With ωB97M-V//PBE0-D3(BJ), we obtain for the gas-phase reaction SiH3(dmp) → SiH3 + dmp (dmp: 3-dimethylaminopropyl) (remark: not checked against measurements) a bond dissociation enthalpy at 298 K of 368.1 kJ/mol, a ΔG (298 K, 1 bar) of 311 kJ/mol, a ΔG (500 K, 1 bar) of 271 kJ/mol and a ΔG (700 K, 1 bar) of 232 kJ/mol.
With CCSD(T)//PBE0-D3(BJ), we obtain for the gas-phase reaction WCl4(NMe2)2 → WCl3(NMe2)2 + Cl a bond dissociation enthalpy at 298 K of 254.4 kJ/mol.
Calculations on the gas-phase reaction ZnCl(OSiH3) → ZnCl + OSiH3 with r2SCAN-D4//PBE0-D3(BJ) (remark: not checked against measurements) yield a bond dissociation enthalpy at 298 K of 404.9 kJ/mol.
With r2SCAN-D4//PBE0-D3(BJ), we obtain for the gas-phase reaction Bi(SiMe3)3 → Bi(SiMe3)2 + SiMe3 (remark: not checked against measurements) a bond dissociation enthalpy at 298 K of 216.8 kJ/mol.
Calculations on the gas-phase reaction SiH3F → SiH2F + H with ωB97M-V//PBE0-D3(BJ) yield a bond dissociation enthalpy at 298 K of 395.2 kJ/mol, a ΔG (298 K, 1 bar) of 358 kJ/mol, a ΔG (500 K, 1 bar) of 331 kJ/mol and a ΔG (700 K, 1 bar) of 304 kJ/mol.
Calculations on the gas-phase reaction SnH3(OEt) → SnH3 + OEt with ωB97M-V//PBE0-D3(BJ) (remark: not checked against measurements) yield a bond dissociation enthalpy at 298 K of 315.5 kJ/mol, a ΔG (298 K, 1 bar) of 265 kJ/mol, a ΔG (500 K, 1 bar) of 229 kJ/mol and a ΔG (700 K, 1 bar) of 194 kJ/mol.
Calculations on the gas-phase reaction MoO2Br2 → MoOBr2 + O with ωB97M(2)//PBE0-D3(BJ) (remark: not checked against measurements) yield a bond dissociation enthalpy at 298 K of 607.1 kJ/mol.
With CCSD(T)//PBE0-D3(BJ), we obtain for the gas-phase reaction Ge(NH2)(NMe2)3 → Ge(NMe2)3 + NH2 (remark: not checked against measurements) a bond dissociation enthalpy at 298 K of 363.7 kJ/mol.
With PBE0-D3(BJ), we obtain for the gas-phase reaction CrO2(NEt2)2 → CrO2(NEt2) + NEt2 (remark: not checked against measurements) a bond dissociation enthalpy at 298 K of 216.4 kJ/mol and a reaction entropy at 298 K and 1 bar of 214 J/(mol K).
Calculations on the gas-phase reaction B(GeH3)Cl2 → BCl2 + GeH3 with ωB97M-V//PBE0-D3(BJ) (remark: not checked against measurements) yield a bond dissociation enthalpy at 298 K of 338.8 kJ/mol, a ΔG (298 K, 1 bar) of 294 kJ/mol, a ΔG (500 K, 1 bar) of 263 kJ/mol and a ΔG (700 K, 1 bar) of 233 kJ/mol.
Calculations on the gas-phase reaction TeCl(NHtBu) → TeCl + NHtBu with ωB97M-V//PBE0-D3(BJ) (remark: not checked against measurements; spin-orbit coupling is treated only roughly) yield a bond dissociation enthalpy at 298 K of 216.5 kJ/mol, a ΔG (298 K, 1 bar) of 167 kJ/mol, a ΔG (500 K, 1 bar) of 131 kJ/mol and a ΔG (700 K, 1 bar) of 96 kJ/mol.
Calculations on the gas-phase reaction SnMe3(OtBu) → SnMe3 + OtBu with ωB97M-V//PBE0-D3(BJ) (remark: not checked against measurements) yield a bond dissociation enthalpy at 298 K of 348.3 kJ/mol, a ΔG (298 K, 1 bar) of 295 kJ/mol, a ΔG (500 K, 1 bar) of 256 kJ/mol and a ΔG (700 K, 1 bar) of 219 kJ/mol.
Calculations on the gas-phase reaction Zn(acac)2 → Zn(acac) + acac (acac: acetylacetonato) with CCSD(T)//PBE0-D3(BJ) (remark: not checked against measurements) yield a bond dissociation enthalpy at 298 K of 432.6 kJ/mol.
Calculations on the gas-phase reaction SnMe3(NMe2) → SnMe2(NMe2) + Me with ωB97M-V//PBE0-D3(BJ) yield a bond dissociation enthalpy at 298 K of 278.5 kJ/mol, a ΔG (298 K, 1 bar) of 232 kJ/mol, a ΔG (500 K, 1 bar) of 199 kJ/mol and a ΔG (700 K, 1 bar) of 167 kJ/mol.
With CCSD(T)//PBE0-D3(BJ), we obtain for the gas-phase reaction MnCp(CO)2(NH3) → MnCp(CO)(NH3) + CO (remark: a ground state's spin is unsure; a large T1 diagnostic) a bond dissociation enthalpy at 298 K of 180.0 kJ/mol.
With ωB97M(2)//PBE0-D3(BJ), we obtain for the gas-phase reaction VMe4 → VMe3 + Me a bond dissociation enthalpy at 298 K of 232.3 kJ/mol.
With r2SCAN-D4//PBE0-D3(BJ), we obtain for the gas-phase reaction SiH2(py) → SiH2 + pyridine (py: pyridine) (remark: not checked against measurements) a bond dissociation enthalpy at 298 K of 154.3 kJ/mol.
Calculations on the gas-phase reaction Ir(acac)(C4H6) → Ir(C4H6) + acac (C4H6: butadiene, acac: acetylacetonato) with ωB97M(2)//PBE0-D3(BJ) (remark: not checked against measurements) yield a bond dissociation enthalpy at 298 K of 521.3 kJ/mol.
Calculations on the gas-phase reaction AgCl(NH3) → AgCl + NH3 with PBE0-D3(BJ) (remark: not checked against measurements) yield a bond dissociation enthalpy at 298 K of 124.2 kJ/mol and a reaction entropy at 298 K and 1 bar of 136 J/(mol K).
With ωB97M-V//PBE0-D3(BJ), we obtain for the gas-phase reaction Ga(vinyl)3 → Ga(vinyl)2 + vinyl (remark: not checked against measurements) a bond dissociation enthalpy at 298 K of 358.6 kJ/mol, a ΔG (298 K, 1 bar) of 304 kJ/mol, a ΔG (500 K, 1 bar) of 267 kJ/mol and a ΔG (700 K, 1 bar) of 229 kJ/mol.
Calculations on the gas-phase reaction GaH3(NHMe2) → GaH3 + HNMe2 with ωB97M-V//PBE0-D3(BJ) (remark: this method missed its lab check) yield a bond dissociation enthalpy at 298 K of 102.3 kJ/mol, a ΔG (298 K, 1 bar) of 60 kJ/mol, a ΔG (500 K, 1 bar) of 30 kJ/mol and a ΔG (700 K, 1 bar) of 2 kJ/mol.
With r2SCAN-D4//PBE0-D3(BJ), we obtain for the gas-phase reaction GeCl2(C2H4) → GeCl2 + C2H4 (remark: not checked against measurements; a ligand is only loosely held) a bond dissociation enthalpy at 298 K of 27.8 kJ/mol.
With r2SCAN-D4//PBE0-D3(BJ), we obtain for the gas-phase reaction ZnMeEt → ZnMe + Et (remark: the same calculation in ωB97M-V missed its lab check) a bond dissociation enthalpy at 298 K of 257.9 kJ/mol.
Calculations on the gas-phase reaction Se(iPr)Cl → SeCl + iPr with ωB97M(2)//PBE0-D3(BJ) yield a bond dissociation enthalpy at 298 K of 261.2 kJ/mol.